Computed values

DFT (r2SCAN) run on heavily doped InAs (F-43m) with 3.7% substitution of In by Be ([Be] = 6.6×10²⁰ cm⁻³), periodic array of neutral dopants, at the undoped r2SCAN+rVV10 lattice (remark: not checked against measurements) finished: mean Δa/a_0 (free cell) = -0.574 %, (Δa/a)/N_dopant = -8.72 Å^3, theoretical bandgap variation arising from impurity-induced lattice strain alone = 0.095 eV
DFT (r2SCAN) run on ZnO (P63mc) with Zr on 2.08% of the Zn sites (8.8×10²⁰ cm⁻³), periodic array of neutral dopants, at the undoped r2SCAN lattice (remark: not checked against measurements) finished: mean Δa/a_0 (free cell) = 0.422 %, stress-free strain along c = 0.381 %, strain normal to the c axis if the cell were allowed to relax = 0.443 %, (Δa/a)/N_dopant = 4.79 Å^3, theoretical bandgap variation arising from impurity-induced lattice strain alone = -0.018 eV
DFT (r2SCAN) run on Sb-substituted 3C-SiC (F-43m, 0.926% of the Si sublattice, dopant concentration 4.5×10²⁰ cm⁻³), periodic array of neutral dopants, at the undoped r2SCAN lattice (remark: not checked against measurements) finished: mean Δa/a_0 (free cell) = 0.127 %, (Δa/a)/N_dopant = 2.85 Å^3, theoretical bandgap variation arising from impurity-induced lattice strain alone = 0.002 eV
DFT (r2SCAN) run on β-Ga2O3 (C2/m) with Mo on 2.5% of the Ga sites (9.5×10²⁰ cm⁻³), periodic array of neutral dopants, site beside 6 O, at the undoped r2SCAN lattice (remark: not checked against measurements) finished: mean Δa/a_0 (free cell) = 0.228 %, lattice strain along a if the cell were freed = 0.247 %, lattice strain along b if the cell were freed = 0.291 %, lattice strain normal to a and b if the cell were freed = 0.145 %, (Δa/a)/N_dopant = 2.39 Å^3, theoretical bandgap variation arising from impurity-induced lattice strain alone = -0.053 eV
DFT (r2SCAN) run on P42/mnm SnO2 containing 5.7×10²⁰ H atoms/cm³ in place of 1.04% of the O atoms, periodic array of neutral dopants, at the undoped r2SCAN lattice (remark: not checked against measurements) finished: mean Δa/a_0 (free cell) = 0.135 %, stress-free strain along c = 0.183 %, strain normal to the c axis if the cell were allowed to relax = 0.110 %, (Δa/a)/N_dopant = 2.34 Å^3, theoretical bandgap variation arising from impurity-induced lattice strain alone = -0.049 eV
DFT (r2SCAN) run on GaAs (F-43m) with 6.25% of the As atoms replaced by O (1.4×10²¹ cm⁻³), periodic array of neutral dopants, at the undoped r2SCAN lattice finished: mean Δa/a_0 (free cell) = -0.915 %, (Δa/a)/N_dopant = -6.67 Å^3
DFT (r2SCAN) run on rhombohedral InGaZnO4 (R3m) with Sr substituting for 25% of the Zn (3.1×10²¹ dopants per cm³), crystal with Ga and Zn in separate layers, periodic array of neutral dopants, at the undoped r2SCAN lattice (remark: not checked against measurements) finished: mean Δa/a_0 (free cell) = 1.500 %, stress-free strain along c = 2.688 %, strain normal to the c axis if the cell were allowed to relax = 0.906 %, (Δa/a)/N_dopant = 4.89 Å^3, theoretical bandgap variation arising from impurity-induced lattice strain alone = -0.204 eV
DFT (r2SCAN) run on InGaZnO4 (R3m) with Nb on 25% of the In sites (3.1×10²¹ cm⁻³), crystal with Ga and Zn in separate layers, periodic array of neutral dopants, at the undoped r2SCAN lattice, site symmetry 3m (remark: not checked against measurements; another form is close in energy, and other methods may prefer it) finished: mean Δa/a_0 (free cell) = 0.150 %, stress-free strain along c = -0.132 %, strain normal to the c axis if the cell were allowed to relax = 0.291 %, (Δa/a)/N_dopant = 0.49 Å^3, theoretical bandgap variation arising from impurity-induced lattice strain alone = -0.010 eV
DFT (r2SCAN) run on rhombohedral InGaZnO4 (R3m) with Tl substituting for 25% of the Ga (3.1×10²¹ dopants per cm³), crystal with Ga and Zn in separate layers, periodic array of neutral dopants, at the undoped r2SCAN lattice (remark: not checked against measurements) finished: mean Δa/a_0 (free cell) = 1.321 %, stress-free strain along c = 0.525 %, strain normal to the c axis if the cell were allowed to relax = 1.720 %, (Δa/a)/N_dopant = 4.31 Å^3, theoretical bandgap variation arising from impurity-induced lattice strain alone = -0.133 eV
DFT (r2SCAN) run on SnO2 (P42/mnm) with Si on 4.17% of the Sn sites (1.1×10²¹ cm⁻³), periodic array of neutral dopants, at the undoped r2SCAN lattice (remark: not checked against measurements) finished: mean Δa/a_0 (free cell) = -0.525 %, stress-free strain along c = -0.670 %, strain normal to the c axis if the cell were allowed to relax = -0.453 %, (Δa/a)/N_dopant = -4.57 Å^3, theoretical bandgap variation arising from impurity-induced lattice strain alone = 0.189 eV
DFT (r2SCAN) run on hexagonal ZnO (P63mc) with Ge substituting for 6.25% of the Zn atoms (2.6×10²¹ cm⁻³), periodic array of neutral dopants, at the undoped r2SCAN lattice (remark: not checked against measurements) finished: mean Δa/a_0 (free cell) = 0.453 %, stress-free strain along c = 1.532 %, strain normal to the c axis if the cell were allowed to relax = -0.087 %, (Δa/a)/N_dopant = 1.71 Å^3, theoretical bandgap variation arising from impurity-induced lattice strain alone = -0.040 eV
r²SCAN+rVV10 run on P-substituted 2H-MoSe2 (P63/mmc, 2.08% of Se replaced, N_P = 6.7×10²⁰ cm⁻³), bulk layered crystal, periodic array of neutral dopants, at the undoped r2SCAN+rVV10 lattice (remark: not checked against measurements; rough, as the carriers share unlike valleys) finished: mean Δa/a_0 (free cell) = -0.193 %, stress-free strain along c = -0.784 %, strain normal to the c axis if the cell were allowed to relax = 0.102 %, (Δa/a)/N_dopant = -2.88 Å^3, theoretical bandgap variation arising from impurity-induced lattice strain alone = -0.041 eV
DFT (r2SCAN) run on rhombohedral InGaZnO4 (R3m) with Ge substituting for 25% of the Zn (3.1×10²¹ dopants per cm³), crystal with Ga and Zn in separate layers, periodic array of neutral dopants, at the undoped r2SCAN lattice (remark: not checked against measurements) finished: mean Δa/a_0 (free cell) = 0.791 %, stress-free strain along c = 1.133 %, strain normal to the c axis if the cell were allowed to relax = 0.620 %, (Δa/a)/N_dopant = 2.58 Å^3, theoretical bandgap variation arising from impurity-induced lattice strain alone = -0.100 eV
DFT (r2SCAN) run on hexagonal ZnO (P63mc) with Br substituting for 2.78% of the O atoms (1.2×10²¹ cm⁻³), periodic array of neutral dopants, at the undoped r2SCAN lattice (remark: not checked against measurements) finished: mean Δa/a_0 (free cell) = 0.751 %, stress-free strain along c = 0.885 %, strain normal to the c axis if the cell were allowed to relax = 0.684 %, (Δa/a)/N_dopant = 6.39 Å^3, theoretical bandgap variation arising from impurity-induced lattice strain alone = -0.036 eV
DFT (r2SCAN) run on InGaZnO4 (R3m) with Lu on 25% of the Ga sites (3.1×10²¹ cm⁻³), crystal with Ga and Zn in separate layers, periodic array of neutral dopants, at the undoped r2SCAN lattice (remark: not checked against measurements) finished: mean Δa/a_0 (free cell) = 1.084 %, stress-free strain along c = 0.954 %, strain normal to the c axis if the cell were allowed to relax = 1.149 %, (Δa/a)/N_dopant = 3.53 Å^3, theoretical bandgap variation arising from impurity-induced lattice strain alone = -0.122 eV
DFT (r2SCAN) run on 3C-SiC:As (F-43m, [As] = 1.8×10²¹ cm⁻³, 3.7% of C sites), periodic array of neutral dopants, at the undoped r2SCAN lattice (remark: not checked against measurements) finished: mean Δa/a_0 (free cell) = 0.906 %, (Δa/a)/N_dopant = 5.06 Å^3, theoretical bandgap variation arising from impurity-induced lattice strain alone = 0.018 eV
DFT (r2SCAN) run on rhombohedral (R3m) InGaZnO4 in which 6.25% of the In is replaced by Sn ([Sn] = 7.7×10²⁰ cm⁻³), crystal with Ga and Zn in separate layers, periodic array of neutral dopants, at the undoped r2SCAN lattice (remark: not checked against measurements) finished: mean Δa/a_0 (free cell) = 0.085 %, stress-free strain along c = 0.188 %, strain normal to the c axis if the cell were allowed to relax = 0.034 %, (Δa/a)/N_dopant = 1.11 Å^3, theoretical bandgap variation arising from impurity-induced lattice strain alone = -0.012 eV
DFT (r2SCAN) run on heavily doped SiGe (F-43m) with 3.12% substitution of Ge by C ([C] = 7.3×10²⁰ cm⁻³), ordered alloy, periodic array of neutral dopants, at the undoped r2SCAN lattice (remark: not checked against measurements) finished: mean Δa/a_0 (free cell) = -0.672 %, (Δa/a)/N_dopant = -9.18 Å^3, theoretical bandgap variation arising from impurity-induced lattice strain alone = -0.031 eV
DFT (r2SCAN) run on 3C-SiC (F-43m) with P on 6.25% of the Si sites (3.0×10²¹ cm⁻³), periodic array of neutral dopants, at the undoped r2SCAN lattice (remark: not checked against measurements) finished: mean Δa/a_0 (free cell) = -0.261 %, (Δa/a)/N_dopant = -0.86 Å^3, theoretical bandgap variation arising from impurity-induced lattice strain alone = -0.005 eV
DFT (r2SCAN) run on indium-doped Si3Ge (P-4m2) containing 7.5×10²⁰ cm⁻³ of substitutional In_Ge (6.25% of that sublattice), ordered alloy, periodic array of neutral dopants, at the undoped r2SCAN lattice (remark: not checked against measurements) finished: mean Δa/a_0 (free cell) = 0.246 %, stress-free strain along c = 0.389 %, strain normal to the c axis if the cell were allowed to relax = 0.175 %, (Δa/a)/N_dopant = 3.26 Å^3, theoretical bandgap variation arising from impurity-induced lattice strain alone = 0.006 eV
DFT (r2SCAN) run on Si (Fd-3m) with As on 3.12% of the Si sites (1.5×10²¹ cm⁻³), periodic array of neutral dopants, at the undoped r2SCAN lattice finished: mean Δa/a_0 (free cell) = 0.003 %, (Δa/a)/N_dopant = 0.02 Å^3
DFT (r2SCAN) run on hexagonal GaN (P63mc) with O substituting for 2.78% of the N atoms (1.2×10²¹ cm⁻³), periodic array of neutral dopants, at the undoped r2SCAN lattice (remark: not checked against measurements) finished: mean Δa/a_0 (free cell) = 0.207 %, stress-free strain along c = 0.268 %, strain normal to the c axis if the cell were allowed to relax = 0.176 %, (Δa/a)/N_dopant = 1.69 Å^3, theoretical bandgap variation arising from impurity-induced lattice strain alone = -0.045 eV
DFT (r2SCAN) run on heavily doped SiGe (F-43m) with 0.926% substitution of Ge by Sn ([Sn] = 2.2×10²⁰ cm⁻³), ordered alloy, periodic array of neutral dopants, at the undoped r2SCAN lattice (remark: not checked against measurements) finished: mean Δa/a_0 (free cell) = 0.076 %, (Δa/a)/N_dopant = 3.49 Å^3, theoretical bandgap variation arising from impurity-induced lattice strain alone = 0.004 eV
r²SCAN+rVV10 run on Ta-substituted 2H-WS2 (P63/mmc, 2% of W replaced, N_Ta = 3.7×10²⁰ cm⁻³), bulk layered crystal, periodic array of neutral dopants, at the undoped r2SCAN+rVV10 lattice (remark: not checked against measurements) finished: mean Δa/a_0 (free cell) = -0.049 %, stress-free strain along c = -0.455 %, strain normal to the c axis if the cell were allowed to relax = 0.153 %, (Δa/a)/N_dopant = -1.34 Å^3, theoretical bandgap variation arising from impurity-induced lattice strain alone = -0.026 eV